[r2SCAN meta-GGA] Ag4OBrI [I4mm], on the lattice of Na4OBrI (remark: doubtful: the gap is so narrow that the bands may be crossed or inverted): computed E_gap = 0.12 eV
[HSEsol] Pd2B [C2/m], same cell size and shape as Ni2B: computed E_gap = 0.00 eV
[r2SCAN meta-GGA] LiTlHfF6 [P312] (remark: without LO-TO splitting): highest-frequency Γ mode without LO–TO splitting = 586 1/cm
[SevenNet-0 (machine-learned potential)] Hf2RhAu3 [P4mm], +1% uniaxial strain along [110], other dimensions held (remark: without LO-TO splitting): highest-frequency Γ mode without LO–TO splitting = 157 1/cm
[r2SCAN meta-GGA] Ca2Bi2O7 [C2/m] (remark: without LO-TO splitting): highest-frequency Γ mode without LO–TO splitting = 734 1/cm
[vdW-DF-cx] La2NiAg [P4/mmm] (remark: doubtful: it includes the strain energy of another functional's geometry): heat of formation = -0.12 eV atom⁻¹
[PBEsol+SOC] FeAsSiO [P4mm] (remark: not the ground state): density of states within about 0.2 eV of the Fermi energy = 0.829 states/eV per atom, maximum site-projected spin moment = 3.236 Bohr magnetons, maximum on-site orbital magnetic moment (absolute value) = 0.053 Bohr magnetons
[r2SCAN meta-GGA] Cu2ZnBr4 [P-42m], under 4.5 GPa pressure: volume per atom = 22.5 Å³/atom